Simulation summary

Calculations on TaNb2MoAs8 (space group Cm) with DFT (PBE) (remark: doubtful: it includes the strain energy of another functional's geometry) yield an E_form of -0.43 eV atom⁻¹.
Calculations on Cd6SeS5 (space group P31m) with PET-OMAD-S (machine-learned potential) yield an E_form of -0.62 eV atom⁻¹.
Calculations on LaScO3 (space group R-3c) with DFT (PBE) yield an E_form of -3.48 eV atom⁻¹.
Calculations on Ta3Nb3CN5 (space group Pm) with DFT (PBE) yield an E_form of -1.05 eV atom⁻¹.